Computed values

- intermetallic CaZrRh2In10 [#47], -2.4% strain applied along the [001] axis: PET-MAD-S 1.6 (machine-learned potential) total energy per atom referenced to zero strain 3.969 meV atom⁻¹, uniaxial stress (+ tensile, − compressive) -2.338 GPa
- alpha-NiS [#194], (0001)-plane biaxial strain: +2.4%: MACE-MPA-0 (machine-learned potential) total energy per atom referenced to zero strain 9.288 meV atom⁻¹, direction-averaged in-plane stress σip (positive for tension) 4.514 GPa
- NiSc [Pm-3m], -3% biaxial strain in the (001) plane: DFT-LDA (remark: doubtful) total energy per atom referenced to zero strain 18.45 meV atom⁻¹
- Ge5N8Si [#82], (001)-plane biaxial strain: -1.2%: PET-MAD-S 1.6 (machine-learned potential) total energy per atom referenced to zero strain 2.761 meV atom⁻¹, direction-averaged in-plane stress σip (positive for tension) -3.390 GPa
- intermetallic CoAgCu3 [#107], (001)-plane biaxial strain: +1.6%: PET-OMat-S (machine-learned potential) total energy per atom referenced to zero strain 1.991 meV atom⁻¹, direction-averaged in-plane stress σip (positive for tension) 1.481 GPa
- chalcopyrite As2GeZn [#122], (110)-plane biaxial strain: -1%: PET-MAD-S 1.6 (machine-learned potential) total energy per atom referenced to zero strain 1.963 meV atom⁻¹, direction-averaged in-plane stress σip (positive for tension) -1.414 GPa
- TaNbCo6 [P4/mmm], +5.4% shear strain between [110] and [001]: SevenNet-0 (machine-learned potential) total energy per atom referenced to zero strain 9.068 meV atom⁻¹, shear stress σs 4.466 GPa
- BaSrCuO3 (barium strontium copper oxide) [#44], (001)-plane biaxial strain: +2%: DFT (PBE) total energy per atom referenced to zero strain 5.302 meV atom⁻¹, direction-averaged in-plane stress σip (positive for tension) 2.613 GPa
- high quartz (O2Si), (0001)-plane biaxial strain: +1.2%: PET-OMAD-S (machine-learned potential) total energy per atom referenced to zero strain 1.718 meV atom⁻¹, direction-averaged in-plane stress σip (positive for tension) 1.656 GPa
- HfTa2C3 (hafnium tantalum carbide) [#71], (001)-plane biaxial strain: -1%: PET-OMAD-S (machine-learned potential) total energy per atom referenced to zero strain 3.897 meV atom⁻¹, direction-averaged in-plane stress σip (positive for tension) -5.600 GPa
- ScAl3N4 [Pm-3m], +1% uniaxial strain along [110]: PET-MAD-S 1.6 (machine-learned potential) total energy per atom referenced to zero strain 1.367 meV atom⁻¹, uniaxial stress (+ tensile, − compressive) 4.770 GPa
- InAl2N3 (indium aluminum nitride) [#9], (010)-plane biaxial strain: -1.5%: PET-MAD-S 1.6 (machine-learned potential) total energy per atom referenced to zero strain 5.927 meV atom⁻¹, direction-averaged in-plane stress σip (positive for tension) -5.349 GPa